Calculated properties

Crystal	System	Theory	Remark	Reaction energy [eV]
near-interface Si dangling bond with three Si back-bonds at HfO2/Si(001)	0.6 Å into the Si from interface 1, the upper (001) face of Si against HfO2, total charge 0, reaction: among the atoms of Si• + HF, a step that breaks Si-Si, Hf-F and O-H and forms Si-F, Si-H and O-Hf	RPBE	one path at one site in one model; an end point may not be fully relaxed; the path dips below its end; not checked against measurements	-0.02
near-interface oxygen vacancy in a-Al2O3/a-InGaZn4O7	0.1 Å into the amorphous Al2O3 from interface 1, total charge +2, reaction: H in the O vacancy + H on a nearby anion → the vacancy + H2	DFT (r2SCAN)	one path at one site in one model; an end point may not be fully relaxed; the path dips below its start; not checked against measurements	0.20
a Si dangling bond (backed by three C) near the interface of SiO2 on 4H-SiC(1-100)	0.2 Å into the 4H-SiC from interface 1, total charge 0, reaction: Si• + H2 → Si-H + H	LC-ωPBE	one path at one site in one model; the end was held apart, and is no minimum; the same calculation in HSE06 missed its lab check	0.89
•Si≡O3 defect near the interface of SiO2 on Si-strained Si0.75Ge0.25(001)	3.6 Å into the amorphous SiO2 from interface 2, total charge 0, reaction: Si-H + H2O → Si-OH + H2	hybrid DFT (HSE06)	one path at one site in one model; an end point may not be fully relaxed; the path dips below its start; the products have a lower arrangement; not checked against measurements	-0.38